- P21/c HfO2 with 18.8% of the cations replaced by In, charge-balanced by O vacancies at 4.69% site concentration, stress-free, one quasi-random Hf26In6O61 cell: HSE06 (remark: not checked against measurements) average high-frequency dielectric constant ε_∞ 4.14
- dissociation of adsorbed SiHI2 into SiI2* and H* on Si-terminated NiSi2(111): harmonic transition-state theory on rev-vdW-DF2 (remark: this method missed its lab check on barriers; a reactant or product has no intact minimum) lg(k_fwd/s⁻¹) at 200 °C 7.1, lg(k_fwd/s⁻¹) at 300 °C 8.2, lg(k_fwd/s⁻¹) at 400 °C 9.0
- quartz (SiO2) (#154), Mg-Mg pair (MgSi–MgSi), charge -2, atom: Mg with 5 O at 1.85 to 2.26 Å, part of the defect: r2SCAN ground-state q_Bader(Mg) 1.68 e
- amorphous InGaZnO4 (cooled at 270 K/ps), In atom (with a share of the trapped electrons; neighbours O at 2.08, 2.11 and 2.21 Å; nearest metal Ga at 2.74 Å; 1.24 Å from the defect) at an O vacancy (charge 0; the missing O was bonded to 1 In, 2 Ga and 1 Zn; nearest metals In at 1.2 Å, Ga at 1.7 Å, Ga at 2.3 Å, Zn at 2.6 Å and In at 3.6 Å): r²SCAN ΔSCF (remark: not checked against measurements; a learned potential made the glass) In 3d binding energy relative to the average for indium in the defect-free film -0.18 eV
- the gas-phase dissociative ionization e⁻ + WBr2 → WBr + Br⁺ + 2 e⁻: PBE0-D3(BJ)//ωB97X-D3(BJ) (remark: not checked against measurements) thermochemical threshold at 0 K 15.63 eV
- HfF4(100) with one added HfF4 unit, reaction Hf* + 4 F* + 2 pyridine(g) → HfF4(py)2(g) (py = pyridine) at the added Hf atom (originally bonded to 6 F), 1.52 nm² cell: r²SCAN+rVV10 (remark: not checked against measurements) overall reaction energy per atom removed -0.16 eV
- In-Ga-Zn oxide (amorphous, 5:1:3 metal atomic ratio), In atom (bonded to 5 O; to 6 O without the defect; 3.02 Å from the defect) at an O vacancy (charge 0; the missing O was bonded to 2 In, 1 Ga and 1 Zn; nearest metals Ga at 1.7 Å, Zn at 1.7 Å, In at 2.5 Å, In at 3.0 Å and Ga at 3.5 Å): LAK on r²SCAN geometries (remark: such values missed their lab check, which had only other elements; a learned potential made the glass) ¹¹⁵In quadrupole coupling C_Q (eQV_zz/h) 386 MHz
- product complex of the gas-phase ligand exchange Ir(MeCp)(cod) + Al(CH3)3 → Ir(CH3)(cod) + Al(MeCp)(CH3)2, singlet; cod: 1,5-cyclooctadiene: PBE0-D3(BJ)//ωB97X-D3(BJ) (remark: not checked against measurements) enthalpy relative to the separated reactants at 298 K 3.5 kJ mol⁻¹
- Σ27 (552)[1-10] symmetric tilt grain boundary in CsCl-type IrAl: PBEsol + Landauer transport (remark: the same calculation in r2SCAN missed its lab check on pure metals' clean boundaries; a lower structure may exist; may not be converged) Sharvin-corrected specific resistance 11.1 fΩ m², mean reflection coefficient for electrons 78.3 %, Landauer–Büttiker conductance per unit area 0.07053 ×10¹⁵ S/m²
- clean TiN (100) facet, reaction [C4H9S]* + Ru(EtCp)2 → EtCp* + [C4H9S]Ru(EtCp) (Ru(EtCp)2 = bis(ethylcyclopentadienyl)ruthenium) at a full inhibitor layer of butanethiol (bound by BuSH → C4H9S* + ½ H2; 5.6 per nm²), less one molecule per cell,, 1.78 nm² cell, gas at 10 Pa: transition-state theory on r²SCAN+rVV10 (remark: not checked against measurements; from a constrained structure, not a true saddle; the final products' energy is unknown; the reference layer relaxed to a lower form; with estimated vibrations) common logarithm of the net per-site reaction rate in s⁻¹ at 150 °C, competition from other reactions ignored -50.4, common logarithm of the net per-site reaction rate in s⁻¹ at 250 °C, competition from other reactions ignored -41.0, common logarithm of the net per-site reaction rate in s⁻¹ at 350 °C, competition from other reactions ignored -34.5
- β-Ga2O3, Br substitutional on O (BrO), in its lowest form at each charge: HSE06 (remark: not checked against measurements) change in defect formation energy at -1.5% volumetric strain under hydrostatic deformation, charge state +1, Fermi level at the VBM 228 meV, change in defect formation energy at +1.5% volumetric strain under hydrostatic deformation, charge state +1, Fermi level at the VBM -223 meV, change in defect formation energy at -2% biaxial strain in the (001) plane for charge state +1, with the Fermi level at the VBM 307 meV, change in defect formation energy at +2% biaxial strain in the (001) plane for charge state +1, with the Fermi level at the VBM -178 meV, change in defect formation energy at -1% strain under uniaxial stress along [100], charge state +1, Fermi level at the VBM 20 meV, change in defect formation energy at +1% strain under uniaxial stress along [100], charge state +1, Fermi level at the VBM -18 meV
- gas-phase dissociation Fe(CO)3(SMe2) → Fe(CO)3 + Me2S: ωB97M-V//ωB97X-D3(BJ) (remark: not checked against measurements; a ground state's spin is unsure) D_0 1.21 eV
- reaction RhH* + H* → Rh* + H2* on Al/Rh-terminated RhAl(110): optB88-vdW//rev-vdW-DF2 (remark: this method puts whole depositions too far uphill) energy of reaction with all species adsorbed separately 0.47 eV
- freestanding (110)-oriented tetragonal HfO2 (P42/nmc) thin film with a thickness of 6 cation layers, indexed on a 3.6 × 3.6 × 5.2 Å cell, 1×2 cell, bare, held to its symmetry: HSE06 on r²SCAN+rVV10 geometries (remark: not checked against measurements; keeps its phase only while its symmetry is held) surface formation energy (mean of both faces) 1.76 J/m², relative energy ΔE referenced to monoclinic P21/c bulk 630.8 meV per cation, absolute vacuum-level difference between the two surfaces 0.00 eV
- the gas-phase dissociation MnI(CO)⁻ → Mn(CO) + I⁻: ωB97M-V//ωB97X-D3(BJ) (remark: not checked against measurements; spin-contaminated; a ligand is only loosely held, with no true bond) dissociation energy D_0 0.92 eV
- the (02-21) twin boundary in corundum Al2O3: HSE06 (remark: not checked against measurements) separation work 2.69 J/m²